- F_i in amorphous InGaZnO4 generated with a cooling rate of 270 K/ps, fluoride site at q = -1, F–Ga bond lengths 1.97 and 2.03 Å, Fermi level at the CBM, referenced to ½F2: DD-PBE0 (remark: a learned potential made the glass; not checked against measurements; one site in one model) defect formation energy, q = -1 -3.92 eV
- ZrO2 (polar orthorhombic Pca2₁) doped with Lu on 6.25% of the cation sublattice and charge-balanced by vacancies on 1.56% of O sites, unstressed, a single quasi-random Zr30Lu2O63 supercell, uniform P reversal in which polar and spacer layers trade places: r2SCAN+rVV10 average anion displacement relative to the cations 0.532 Å, effective charge per anion over the polarization reversal path -1.97 e
- Si-alloyed polar Pca2₁ HfO2 with Si on 9.38% of cation sites, unstressed, disorder represented by a single Hf29Si3O64 quasirandom cell: PBEsol (remark: the cell is held, and may deform if free) orientationally averaged static dielectric constant, clamped cell 29.0, static k value along the long a-axis at fixed strain 19.6, b-axis static k value at fixed strain 31.1, clamped static relative permittivity along the polar axis c 36.4
- the aqueous cleavage of the Si-Si bond of Si(NH2)3-SiH3 (a cluster model of silicon-rich nitride) by HF, 3 further explicit waters, etchant at 1 mol/L, associative path: ωB97M-V/SMD//B3LYP-D4 (remark: this method missed its lab check) reactant complex (RC) electronic energy relative to infinitely separated reactants -59.1 kJ mol⁻¹, electronic energy change from the separated reactants to the first transition state (forming the Si-O bond) -35.3 kJ mol⁻¹, electronic energy of adduct IM1 with respect to the separated reactants -68.5 kJ mol⁻¹, electronic energy of the second transition state (2 hydrogen transfers) with respect to the isolated reactants -48.9 kJ mol⁻¹, INT2 (adduct) electronic energy relative to infinitely separated reactants -74.9 kJ mol⁻¹, electronic energy of TS3 (2 H transfers) relative to the separated reactants -60.3 kJ mol⁻¹
- wurtzite AlN (space group P63mc), Zr on Al's site next to a vacancy of Al, in its lowest form at each charge: r²SCAN (remark: not checked against measurements) V_rel (q = 0) 10.2 Å3, strain derivative of the formation energy in charge state 0 under tensile biaxial strain in the (001) plane -355 meV/%, minimum ∂E_form/∂ε over orientations, uniaxial tension along [100] with lateral relaxation, charge state 0 -130 meV/%, highest slope of formation energy vs. tensile strain among defect orientations, uniaxial stress along [100], charge 0 -125 meV/%
- Si(100)-(2×1), with one H on each dimer atom, O atom (in ClMoO2; bonded to Mo; one of 2 alike) of the adsorbed product of the step Si-H* + MoO2Cl2 → Si-MoO2Cl* + HCl, coverage 0.85 per nm²: PBEsol ΔSCF on r2SCAN+rVV10 geometries (remark: not checked against measurements; the product may have lower forms; less sure, as electrons probably drifted into a level that the hole pulls down) ΔBE(O 1s) vs. O bonded to Mo in MoO2Cl2(g) -3.21 eV
- the reaction Ir(EtCp)(chd)* + O* → Ir(cyclo[CH2CHCHCHCHCH])(EtCp)* + OH* on Ir(211), chd: 1,3-cyclohexadiene: rev-vdW-DF2 (remark: a much lower path may exist) breaking C-H bond distance at the TS 1.40 Å, dTS(H-O), forming bond 1.47 Å, magnitude of the TS imaginary frequency with the slab atoms held fixed 1210 cm-1, transition-state net Bader charge of the adsorbate -0.71 e, ZPE difference between transition state and initial state -0.15 eV
- SiCl3I* → SiCl2I* + Cl* on Ru/Si-terminated RuSi(110) with the CsCl structure: RPBE//rev-vdW-DF2 (remark: only an estimate, as no saddle converged) saddle-point energy with respect to the gaseous reactant 0.88 eV
- interstitial Cl in amorphous In-Ga-Zn oxide (In:Ga:Zn = 5:1:6), Fermi level at the conduction band minimum, against ½Cl2: r²SCAN (remark: a learned potential made the glass; not checked against measurements) standard deviation of the formation energy over sites, charge state -1 0.41 eV
- benzotriazole adsorbed on bare Cu(111), molecular adsorption, coverage 1.14 nm⁻²: r2SCAN+rVV10 surface deformation energy 0.11 eV, deformation energy of the adsorbate 0.06 eV, interaction energy between the distorted adsorbate and distorted surface -1.28 eV, ΔEc,nl on adsorption (nonlocal dispersion term) -0.53 eV
- RuOCp adsorbed on Ru(0001): rev-vdW-DF2 (remark: this method missed its lab check) E_form using solid Ru and CH4, H2O and H2 gases as references 4.98 eV
- monoclinic HfO2 (space group P21/c, monoclinic), Te_{O} center, O site in a shell of 3 Hf, mean radius 2.08 Å, charge states 0 and -1 with net moments of 0 μB and 1 μB respectively: HISS (remark: from an extrapolated curve; such barriers missed their lab check, and real ones can be far lower) classical electron trapping barrier from configuration-coordinate potential energy curves, defect charge 0 before capture 0.05 eV, ΔEb for e⁻ capture (Marcus), initial charge state 0 0.06 eV